Computed values

Compound; measured; Functional; Isotropic shear modulus [GPa]; Isotropic Young's modulus [GPa]; Isotropic Poisson's ratio; Elastic constant C11 [GPa]; Elastic constant C12 [GPa]; Elastic constant C13 [GPa]
half-Heusler ErPdSb; Young's modulus = 123 GPa (half-Heusler, polycrystal, PEM); vdW-DF2; 31.8; 83.4; 0.311; 107; 56.7; 56.7